Calculated properties

Formula, Case, Functional, Remark, Result
amorphous In-Ga oxide (In:Ga = 1:5), "O atom (bonded to 2 In and 1 Ga; 2.91 Å from the defect) at interstitial H (charge -1; as H on metal; nearest metals In at 1.8 Å, In at 2.0 Å, Ga at 2.8 Å, Ga at 2.8 Å and In at 3.2 Å)", HSE06 on r2SCAN geometries, such values missed their lab check; a learned potential made the glass; usually not the lowest form at this charge; includes a lasting rearrangement of the glass, nuclear quadrupole coupling constant C_Q of ¹⁷O 5.49 MHz
amorphous InZnO_x (In/Zn = 2/1), "O atom (bonded to 2 In and 1 Zn; 3.02 Å from the defect) at interstitial H (charge -1; as H on metal; nearest metals Zn at 1.7 Å, In at 2.1 Å, In at 3.0 Å, Zn at 3.3 Å and In at 3.9 Å)", r²SCAN, such values missed their lab check; a learned potential made the glass; usually not the lowest form at this charge, nuclear quadrupole coupling constant C_Q of ¹⁷O 5.15 MHz; EFG asymmetry parameter η 0.61
amorphous indium gallium zinc oxide with an atomic ratio of In:Ga:Zn = 2:3:1, "O atom (bonded to 3 In and 1 Ga at 1.97 to 2.49 Å), melt-quench model no. 7, without defects", HSE06 on r2SCAN geometries, such values missed their lab check; a learned potential made the glass, nuclear quadrupole coupling constant C_Q of ¹⁷O -2.05 MHz
amorphous indium gallium zinc oxide with an atomic ratio of In:Ga:Zn = 1:4:1, "O atom (bonded to 2 Ga and 1 Zn at 1.85 to 1.92 Å), melt-quench model no. 4, without defects", HSE06 on r2SCAN geometries, such values missed their lab check; a learned potential made the glass, nuclear quadrupole coupling constant C_Q of ¹⁷O 5.04 MHz
amorphous GaZnO_x (Ga/Zn = 5/1), "O atom (bonded to 3 Ga; 2.52 Å from the defect) at interstitial H (charge -1; as H on metal; nearest metals Ga at 1.7 Å, Ga at 1.8 Å, Ga at 2.8 Å, Ga at 3.0 Å and Ga at 3.6 Å)", LAK on r2SCAN geometries, such values missed their lab check; a learned potential made the glass; usually not the lowest form at this charge; includes a lasting rearrangement of the glass, nuclear quadrupole coupling constant C_Q of ¹⁷O 4.92 MHz
a-InGaZnO4 cooled at a rate of 3 × 10¹² K/s, "O atom (bonded to 2 In and 1 Zn; 3.49 Å from the defect) at an O vacancy with one H 3.4 Å away (charge -1; as H on metal; the missing O was bonded to 2 Ga and 2 Zn; the metals nearest to the vacant site are Zn at 1.3 Å, Zn at 1.6 Å, Ga at 2.3 Å, In at 2.8 Å and Ga at 3.2 Å)", HSE06 on r2SCAN geometries, "such values missed their lab check; a learned potential made the glass; it may ionize in a larger cell; metals trap two of the electrons, and in HSE06 such forms are almost never as stable as charge +1", nuclear quadrupole coupling constant C_Q of ¹⁷O 6.60 MHz
amorphous InGaO_x (In/Ga = 1/2), "O atom (bonded to 1 In and 3 Ga; 3.88 Å from the defect) at interstitial H (charge -1; as H on metal; nearest metals In at 1.8 Å, Ga at 1.9 Å, Ga at 2.6 Å, In at 2.7 Å and Ga at 3.2 Å)", r²SCAN, such values missed their lab check; a learned potential made the glass; usually not the lowest form at this charge, nuclear quadrupole coupling constant C_Q of ¹⁷O 2.27 MHz; EFG asymmetry parameter η 0.71
amorphous GaZnO_x (Ga/Zn = 2/1), "O atom (neighbours Ga at 1.86 Å (which has 4 O), Zn at 2.01 Å (4 O), Zn at 2.06 Å (4 O), Zn at 2.15 Å (4 O); 2.42 Å from the defect) at an O vacancy (charge +2; the missing O was bonded to 2 Ga and 1 Zn; nearest metals Zn at 1.9 Å, Ga at 2.5 Å, Ga at 2.8 Å, Ga at 2.8 Å and Ga at 3.2 Å)", r²SCAN, such values missed their lab check; a learned potential made the glass, nuclear quadrupole coupling constant C_Q of ¹⁷O -2.88 MHz; EFG asymmetry parameter η 0.48
amorphous InZnO_x (In/Zn = 1/5), "O atom (bonded to 1 In and 3 Zn; 2.88 Å from the defect) at interstitial H (charge -1; as a hydroxyl; nearest metals Zn at 2.3 Å, Zn at 2.5 Å, Zn at 2.5 Å, Zn at 2.5 Å and In at 2.8 Å)", HSE06 on r2SCAN geometries, "such values missed their lab check; a learned potential made the glass; it may ionize in a larger cell; metals trap two of the electrons, and in HSE06 such forms are almost never as stable as charge +1; includes a lasting rearrangement of the glass; the sign means little, as η is near 1", nuclear quadrupole coupling constant C_Q of ¹⁷O 2.44 MHz
amorphous indium gallium zinc oxide with an atomic ratio of In:Ga:Zn = 1:2:1, "O atom (of a hydroxyl; neighbours Ga at 2.09 Å (which has 5 O), In at 2.13 Å (6 O), In at 2.48 Å (5 O); H at 0.964 Å; 0.96 Å from the defect) at interstitial H (charge -1; as a hydroxyl; nearest metals Ga at 2.3 Å, Ga at 2.4 Å, In at 2.5 Å, Ga at 2.6 Å and In at 2.9 Å)", HSE06 on r2SCAN geometries, "such values missed their lab check; a learned potential made the glass; metals trap two of the electrons, and in HSE06 such forms are almost never as stable as charge +1; includes a lasting rearrangement of the glass", nuclear quadrupole coupling constant C_Q of ¹⁷O -5.62 MHz; EFG asymmetry parameter η 0.77
amorphous InZnO_x (In/Zn = 1/2), "O atom (bonded to 2 In and 1 Zn at 2.02 to 2.12 Å), melt-quench model no. 6, without defects", r²SCAN, such values missed their lab check; a learned potential made the glass, nuclear quadrupole coupling constant C_Q of ¹⁷O 4.51 MHz; EFG asymmetry parameter η 0.28
amorphous Ga-Zn oxide (Ga:Zn = 1:5), "O atom (bonded to 1 Ga and 3 Zn; 2.89 Å from the defect) at an O vacancy holding one H (charge +1; as H on metal; the missing O was bonded to 5 Zn; nearest metals Zn at 2.1 Å, Zn at 2.1 Å, Zn at 2.4 Å, Zn at 2.4 Å and Zn at 2.8 Å)", HSE06 on r2SCAN geometries, such values missed their lab check; a learned potential made the glass, nuclear quadrupole coupling constant C_Q of ¹⁷O -4.03 MHz